Hg$_2$CdZnS$_4$ [P2]
functional: r²SCAN
modulus of elasticity in shear: 19 GPa
Young modulus: 52 GPa